[r²SCAN] AlN (aluminum nitride), Ca-on-Al substitution paired with an Al vacancy, net spin 2 μB at charge +2 and 1 μB at charge +1 (remark: the same atoms are lower as another defect; such values missed their lab check): relaxation energy (charge +2, from the geometry of charge +1) = 0.54 eV, Huang Rhys factor (charge +2, from the geometry of charge +1) = 9.3, effective phonon energy (charge +2, along the +2/+1 configuration coordinate) = 46 meV, relaxation energy (charge +1, from the geometry of charge +2) = 0.56 eV, Huang Rhys factor (charge +1, from the geometry of charge +2) = 9.7, effective phonon energy (charge +1, along the +2/+1 configuration coordinate) = 45 meV
[DD-r²SCAN] rutile titanium dioxide, Mn-on-Ti substitution, net spin 4 μB at charge -1 and 5 μB at charge -2 (remark: depends on the cell's size; such values missed their lab check): relaxation energy (charge -1, from the geometry of charge -2) = 1.22 eV, Huang Rhys factor (charge -1, from the geometry of charge -2) = 26, effective phonon energy (charge -1, along the -1/-2 configuration coordinate) = 42 meV, effective phonon energy (charge -2, along the -1/-2 configuration coordinate) = 38 meV
[DD-RSH-CAM] cubic boron phosphide, Ta-on-B substitution (remark: a charge may not be stable; unreliable, as a larger cell changes the relaxation energy greatly): relaxation energy (electron capture at charge +1) = 0.43 eV
[r²SCAN] zinc-blende GaAs (space group F-43m), interstitial Au, net spin 1 μB at charge 0 and 0 μB at charge -1, in a metastable form at charge -1 (remark: one charge is never the lowest (negative U); such values missed their lab check): relaxation energy (charge 0, from the geometry of charge -1) = 0.30 eV, Huang Rhys factor (charge 0, from the geometry of charge -1) = 32, effective phonon energy (charge 0, along the 0/-1 configuration coordinate) = 9 meV, relaxation energy (charge -1, from the geometry of charge 0) = 0.34 eV, Huang Rhys factor (charge -1, from the geometry of charge 0) = 31, effective phonon energy (charge -1, along the 0/-1 configuration coordinate) = 11 meV
[HISS] monoclinic hafnium oxide, W-on-Hf substitution paired with a H interstitial defect, net spin 1 μB at charge +2 and 2 μB at charge +1, in a metastable form at charge +1 (remark: the pair isn't bound at some charges; such values missed their lab check): relaxation energy (charge +2, from the geometry of charge +1) = 1.04 eV, Huang Rhys factor (charge +2, from the geometry of charge +1) = 19, effective phonon energy (charge +2, along the +2/+1 configuration coordinate) = 49 meV, relaxation energy (charge +1, from the geometry of charge +2) = 1.08 eV, Huang Rhys factor (charge +1, from the geometry of charge +2) = 20, effective phonon energy (charge +1, along the +2/+1 configuration coordinate) = 48 meV
[r²SCAN] A-type lanthanum oxide, Sb-on-La substitution, net spin 1 μB at charge -1 and 0 μB at charge -2, in a metastable form at charge -1 (remark: one charge is never the lowest (negative U); such values missed their lab check): relaxation energy (charge -1, from the geometry of charge -2) = 1.05 eV, relaxation energy (charge -2, from the geometry of charge -1) = 1.32 eV
[r²SCAN] α-alumina, Bi-on-Al substitution, net spin 1 μB at charge +1 and 0 μB at charge 0 (remark: such values missed their lab check): relaxation energy (charge +1, from the geometry of charge 0) = 1.04 eV, Huang Rhys factor (charge +1, from the geometry of charge 0) = 22, effective phonon energy (charge +1, along the +1/0 configuration coordinate) = 36 meV, relaxation energy (charge 0, from the geometry of charge +1) = 1.15 eV, Huang Rhys factor (charge 0, from the geometry of charge +1) = 24, effective phonon energy (charge 0, along the +1/0 configuration coordinate) = 37 meV
[r²SCAN] α-quartz silica, Al-on-Si substitution paired with an As-on-Si substitution, net spin 0 μB at charge 0 and 1 μB at charge -1 (remark: one charge is never the lowest (negative U); from an extrapolated curve; such values missed their lab check): relaxation energy (charge -1, from the geometry of charge 0) = 2.91 eV, Huang Rhys factor (charge -1, from the geometry of charge 0) = 75
[HISS] InGaZnO4 (space group P2/m), W on In's site next to a vacancy of Ga, with its cations ordered, on the In site with 6 O neighbours at a mean 2.19 Å, net spin 2 μB at charge +2 and 1 μB at charge +1 (remark: such values missed their lab check): relaxation energy (charge +2, from the geometry of charge +1) = 1.17 eV, Huang Rhys factor (charge +2, from the geometry of charge +1) = 43, effective phonon energy (charge +2, along the +2/+1 configuration coordinate) = 23 meV, relaxation energy (charge +1, from the geometry of charge +2) = 1.44 eV, Huang Rhys factor (charge +1, from the geometry of charge +2) = 44, effective phonon energy (charge +1, along the +2/+1 configuration coordinate) = 29 meV
[DD-r²SCAN] bixbyite In2O3 (space group Ia-3), Te on O's site, net spin 0 μB at charge +2 and 1 μB at charge +1 (remark: one charge is never the lowest (negative U); from an extrapolated curve; such values missed their lab check): relaxation energy (charge +1, from the geometry of charge +2) = 1.12 eV, Huang Rhys factor (charge +1, from the geometry of charge +2) = 42
[DD-r²SCAN] ZnO (zinc oxide), O self-interstitial, net spin 1 μB at charge +1 and 0 μB at charge 0 (remark: such values missed their lab check): relaxation energy (charge +1, from the geometry of charge 0) = 1.05 eV, Huang Rhys factor (charge +1, from the geometry of charge 0) = 31, effective phonon energy (charge +1, along the +1/0 configuration coordinate) = 30 meV, relaxation energy (charge 0, from the geometry of charge +1) = 1.38 eV, Huang Rhys factor (charge 0, from the geometry of charge +1) = 37, effective phonon energy (charge 0, along the +1/0 configuration coordinate) = 35 meV
[r²SCAN] β-gallium oxide, Be-on-Ga substitution paired with an O vacancy, on the Ga site with 4 O neighbours at a mean 1.84 Å and the O site with 3 Ga neighbours at a mean 1.91 Å, net spin 1 μB at charge 0 and 0 μB at charge -1, in a metastable form at charge -1 (remark: one charge is never the lowest (negative U); such values missed their lab check): relaxation energy (charge 0, from the geometry of charge -1) = 1.77 eV, Huang Rhys factor (charge 0, from the geometry of charge -1) = 73, effective phonon energy (charge 0, along the 0/-1 configuration coordinate) = 21 meV, effective phonon energy (charge -1, along the 0/-1 configuration coordinate) = 22 meV
[HSE06] zinc-blende SiGe (space group F-43m), Zn on Si's site, an ordered alloy, net spin 2 μB at charge 0 and 1 μB at charge -1 (remark: the spin is unsure; depends on the cell's size; such values missed their lab check): relaxation energy (charge 0, from the geometry of charge -1) = 0.04 eV, Huang Rhys factor (charge 0, from the geometry of charge -1) = 3.3, effective phonon energy (charge 0, along the 0/-1 configuration coordinate) = 13 meV, relaxation energy (charge -1, from the geometry of charge 0) = 0.06 eV, Huang Rhys factor (charge -1, from the geometry of charge 0) = 3.3, effective phonon energy (charge -1, along the 0/-1 configuration coordinate) = 17 meV
[HISS] GaN (gallium nitride), Zn-on-Ga substitution paired with a Ga vacancy, net spin 2 μB at charge 0 and 3 μB at charge -1, in a metastable form at charge 0 (remark: the same atoms are lower as another defect; may be a broken-symmetry spin state; the spin is unsure; such values missed their lab check): relaxation energy (charge 0, from the geometry of charge -1) = 0.71 eV, Huang Rhys factor (charge 0, from the geometry of charge -1) = 18, effective phonon energy (charge 0, along the 0/-1 configuration coordinate) = 36 meV, relaxation energy (charge -1, from the geometry of charge 0) = 0.65 eV, Huang Rhys factor (charge -1, from the geometry of charge 0) = 16, effective phonon energy (charge -1, along the 0/-1 configuration coordinate) = 36 meV
[HISS] MgO (space group Fm-3m), Os on Mg's site, net spin 2 μB at charge +2 and 1 μB at charge +1 (remark: such values missed their lab check): relaxation energy (charge +2, from the geometry of charge +1) = 1.24 eV, Huang Rhys factor (charge +2, from the geometry of charge +1) = 15, effective phonon energy (charge +2, along the +2/+1 configuration coordinate) = 81 meV, relaxation energy (charge +1, from the geometry of charge +2) = 1.26 eV, Huang Rhys factor (charge +1, from the geometry of charge +2) = 15, effective phonon energy (charge +1, along the +2/+1 configuration coordinate) = 79 meV
[HISS] 3C-SiC (space group F-43m), Fe on Si's site, net spin 2 μB at charge +2 and 1 μB at charge +1 (remark: the spin is unsure; such values missed their lab check): relaxation energy (charge +2, from the geometry of charge +1) = 0.18 eV, Huang Rhys factor (charge +2, from the geometry of charge +1) = 2.2, effective phonon energy (charge +2, along the +2/+1 configuration coordinate) = 66 meV, relaxation energy (charge +1, from the geometry of charge +2) = 0.19 eV, Huang Rhys factor (charge +1, from the geometry of charge +2) = 2.3, effective phonon energy (charge +1, along the +2/+1 configuration coordinate) = 69 meV
[r²SCAN] β-silicon nitride, B-on-Si substitution paired with a Si-on-N antisite defect, on the N site with 3 Si neighbours at a mean 1.73 Å, net spin 1 μB at charge +1 and 0 μB at charge 0 (remark: the same atoms are lower as another defect; such values missed their lab check): relaxation energy (charge +1, from the geometry of charge 0) = 0.86 eV, Huang Rhys factor (charge +1, from the geometry of charge 0) = 11, effective phonon energy (charge +1, along the +1/0 configuration coordinate) = 67 meV, relaxation energy (charge 0, from the geometry of charge +1) = 1.02 eV, Huang Rhys factor (charge 0, from the geometry of charge +1) = 11, effective phonon energy (charge 0, along the +1/0 configuration coordinate) = 84 meV
[r²SCAN] cubic diamond (carbon), vacancy paired with a vacancy, net spin 1 μB at charge -1 and 0 μB at charge -2 (remark: the spin is unsure; may be a broken-symmetry spin state; such values missed their lab check): relaxation energy (charge -1, from the geometry of charge -2) = 0.07 eV, Huang Rhys factor (charge -1, from the geometry of charge -2) = 0.90, effective phonon energy (charge -1, along the -1/-2 configuration coordinate) = 76 meV, relaxation energy (charge -2, from the geometry of charge -1) = 0.07 eV, Huang Rhys factor (charge -2, from the geometry of charge -1) = 0.91, effective phonon energy (charge -2, along the -1/-2 configuration coordinate) = 76 meV
[DD-r²SCAN] HfZrO4 (space group Pc), C on O's site next to interstitial H, on the O site with 1 Hf + 2 Zr neighbours at a mean 2.11 Å, net spin 0 μB at charge +1 and 1 μB at charge 0 (remark: a lower electronic state was found; one charge is never the lowest (negative U); from an extrapolated curve; such values missed their lab check): relaxation energy (charge 0, from the geometry of charge +1) = 3.15 eV
[HISS] bixbyite yttrium oxide, Al-on-Y substitution, on the Y site with 6 O neighbours at a mean 2.28 Å, net spin 1 μB at charge +1 and 0 μB at charge 0 (remark: such values missed their lab check): relaxation energy (charge +1, from the geometry of charge 0) = 1.34 eV, Huang Rhys factor (charge +1, from the geometry of charge 0) = 34, effective phonon energy (charge +1, along the +1/0 configuration coordinate) = 35 meV, relaxation energy (charge 0, from the geometry of charge +1) = 1.42 eV, Huang Rhys factor (charge 0, from the geometry of charge +1) = 34, effective phonon energy (charge 0, along the +1/0 configuration coordinate) = 37 meV